DFT results

Calculations on a Cl–F defect pair (ClO–FO) in alpha-aluminum(III) oxide in #167 (charge +1, spin 1/2, about C1 symmetry, nucleus: O with 4 Al at 1.77 to 2.20 Å, 2.2 Å from the atom with the most spin) with HSE06 (remark: this charge is never the stable one) yield a site-projected net spin of p character (PAW sphere) of 0.060 electrons.
Calculations on an In–Lu defect pair (InHf–LuHf) in monoclinic hafnium(IV) oxide in #14 (charge -1, spin 1/2, about C1 symmetry, nucleus: O with 2 Hf at 2.00 to 2.09 Å and 1 Lu at 2.15 Å, 2.83 Å from the atom with the most spin) with HSE06 (remark: this charge is never the stable one) yield a site-projected net spin of p character (PAW sphere) of 0.020 electrons.